Simulation summary

| compound | functional | remark | ΦBn [eV] | ΦBp [eV] |
|---|---|---|---|---|
| Eu on ZnO(000-1) | r²SCAN with HSE06 band edges | this method failed its lab check | -0.34 | 2.84 |
| PtSi on Si(110), with interfacial Mg | r²SCAN with HSE06 band edges | this method failed its lab check | 0.58 | 0.54 |
| Pm-3m VRh3(110) on Pnma YScO3(100) | r²SCAN+rVV10 with HSE06 band edges | this method failed a lab check: a barrier's change between two metals on one substrate | 2.60 | 3.70 |
| AuSn(10-11) [P6_3/mmc] on top of AlGaAs2(100) [P-4m2] [zincblende (110)] | r²SCAN+rVV10 with HSE06 band edges | this method failed a lab check: a barrier's change between two metals on one substrate | 1.08 | 0.67 |